{"formula": "reactant complex of the gas-phase protolysis MgCp2 + CH3OH → Mg(CH3O)Cp + CpH", "case": "spin singlet", "xc": "ωB97X-D3(BJ)", "H–C separation for the bond created by the reaction [Å]": 1.98, "Mayer bond order of the new H–C bond made by the reaction": 0.10}